First-principles data

Formula, Space group, Method, Shear modulus [GPa], E-modulus [GPa]
NaCu3Al9, "C2/m, #12", r2SCAN, 44, 114